Crystal & Space group & Method & Remark & Hole mass (harmonic mean over directions) [m_e] \\
\hline
ordered In0.5Sc0.5N & P-3m1 & DFT-LDA & doubtful & 0.285 \\